Computed values

DFT (PBEsol) run on PdSb2U (space group P4/nmm, No. 129), (001) plane strained biaxially by +3% finished: V/N = 22.5 A^3/atom
hybrid DFT (HSE06) run on Ag3Al6CoNi2 (space group Pm, No. 6) finished: near-Fermi-level density of states (DOS, window half-width ≈ 0.4 eV) = 0.203 states/eV per atom, degree of spin polarisation around E_F = -14.70 %, largest atomic spin magnetic moment = 1.528 μB
r2SCAN+SOC run on Cu2PuSi2 (space group I4/mmm, No. 139) finished: near-Fermi-level density of states (DOS, window half-width ≈ 0.4 eV) = 0.682 states/eV per atom, largest atomic spin magnetic moment = 4.834 μB, maximum magnitude of the site-projected orbital moment = 1.641 μB
DFT (PBEsol) run on Ag3Zn (space group Pm-3m, No. 221) finished: calculated density = 10.10 g/cc, average nearest-neighbor distance = 2.828 Å, a-axis lattice constant = 3.999 Å, mean Zn-site bond distance (CN = 12) = 2.828 Å
DFT (r2SCAN) run on Cs6OSe2 (space group P-3m1, No. 164), at p = 1.5 GPa finished: calculated E_gap = 2.46 eV
BEEF-vdW run on Co4RuZr (space group F-43m, No. 216), (001) plane strained biaxially by -2% finished: net magnetization = 1.06 Bohr magnetons per atom
LAK run on Pb5S2SeTe2 (space group I4mm, No. 107) finished: V/N = 33.7 A^3/atom
SOGGA run on C2Ga2Mn3Nb (space group P3m1, No. 156), antiferromagnetic order between adjacent (11-20) planes (remark: doubtful: it includes the strain energy of another functional's geometry) finished: total energy relative to the ferromagnetically initialized calculation = 86.22 meV per Mn atom
hybrid DFT (HSE06) run on Cd2LaSi2Sr (space group Pmma, No. 51) (remark: doubtful: it includes the strain energy of another functional's geometry) finished: formation energy = -0.43 eV atom⁻¹
SOGGA run on Ge2MnNiSr (space group F222, No. 22), ordered variant in I-4m2 finished: net magnetization = 0.61 Bohr magnetons per atom
SCAN run on Ge2HfTi3 (space group P-3m1, No. 164) (remark: doubtful: it includes the strain energy of another functional's geometry) finished: formation energy = -0.57 eV atom⁻¹
DFT (PBEsol) run on Cd4Pb6S5Se4Te (space group Pm, No. 6), -3% uniaxial strain parallel to [100] finished: ΔE vs. the undeformed cell = 4.364 meV per atom, uniaxial stress (tension positive) = -1.799 GPa